Calculated properties

Task: estimate the PET-OMat-S (machine-learned potential) result for VTaZrHfTe<sub>8</sub> (P2/m) (remark: doubtful: it includes the strain energy of another functional's geometry).
Answer: ΔH<sub>mix</sub> relative to HfZrTa<sub>2</sub>Te<sub>8</sub> (P2/m) and HfZrV<sub>2</sub>Te<sub>8</sub> (P2/m) -10.44 meV atom⁻¹